Simulation summary

HSE06+D3(BJ) predicts that an atomically thin sheet of monoclinic Hf₂TaSe₃Te₃ (space group Cm) (2-layer stack) has a density of states within about 0.2 eV of the Fermi level of 0.292 states/eV per atom.
MACE-MPA-0 (machine-learned potential) predicts that Ga substituting for Ge (site 1 of 2) in Ge3Si3N8 (space group P3) (1 in 6) has a substitution energy of 0.2 eV.
PET-OMat-S (machine-learned potential) gives Ba3SrIr8Cu2Sb6 (space group Fmm2) a bulk modulus of 105 GPa.
PBEsol gives Fe substituting for Mn (8-fold site) in La3Mn2Sb3O14 (space group R-3m) (1 in 4) (remark: doubtful: the run may have ended in a false, metastable or unconverged electronic or spin state) a computed widest gap near the Fermi level of 0.629 eV and a computed gap between filled and empty levels of 0.000 eV.
r2SCAN gives Ti-site Sb (SbTi) in L12 TiPd₃ (1 in every 8 substituted) a lattice constant a of 3.914 Å, a mean distance from the doped site to its 12 nearest neighbours of 2.824 Å and a change in volume per atom of 1.248 %.
PET-OMat-S (machine-learned potential) gives monoclinic SnGeC₃Si₇ (space group Cm) a bulk modulus of 107 GPa.
r2SCAN gives a neutral Sc antisite on the Y site (ScY) in trigonal YScSe₂ (space group P-3m1) (36-site supercell, all Δμ = 0 relative to the elemental phases) a defect formation energy of 0.4 eV.
PBEsol gives a neutral missing Mo atom (VMo) (site 1 of 3) in tetragonal ordered Nb₂W₀.₅Mo₂.₅ (space group P4/mmm) (40-site supercell, all Δμ = 0 relative to the elemental phases) a defect formation energy of 3.1 eV.
r2SCAN predicts that monoclinic Zr₄Nb₂Fe₃Zn₃ (space group C2/m) has a volume of 17 Å³ per atom.
r²SCAN+D3(BJ) gives orthorhombic ordered Ge₀.₇₅Si₀.₂₅ (space group Pmm2) a computed band gap of 0.3 eV.
HSE06 predicts that a neutral missing C atom (Va_{C}) (site 2 of 3) in trigonal Ta₄V₂C₃ (space group P3m1) (36-site supercell, all Δμ = 0 relative to the elemental phases) (remark: doubtful: it includes the strain energy of another functional's geometry) has a defect formation energy of 3.4 eV.
vdW-DF-cx predicts that the (0001) surface of NiGeO3 (space group R-3) (9.1 Å film) has a largest spin moment on one atom of 1.570 μB.
PBEsol gives a (110) slab of cubic LaOH (space group F-43m) (d_slab = 11.9 Å) a surface energy of 0.8 J/m².
r2SCAN gives a (010) slab of monoclinic ScBi₃O₆ (space group P2₁/c) (d_slab = 6.2 Å) a computed smallest direct gap of 2.781 eV.
HSE06 gives a neutral W interstitial (Wᵢ) in monoclinic WSn₃S₅Se₃ (space group Cm) (24-site supercell, all Δμ = 0 relative to the elemental phases) (remark: doubtful: it includes the strain energy of another functional's geometry) a defect formation energy of -0.5 eV.
r2SCAN gives monoclinic Ca₆Si₂SO (space group C2/m) a hole mass (harmonic mean over directions) of 0.254 m_e, a shear modulus (Hill average) of 24.75 GPa, a Young's modulus (Hill average) of 63.93 GPa, a Poisson's ratio (Hill average) of 0.292, a longitudinal speed of sound in a polycrystal of 5.990 km/s and a transverse speed of sound in a polycrystal of 3.249 km/s.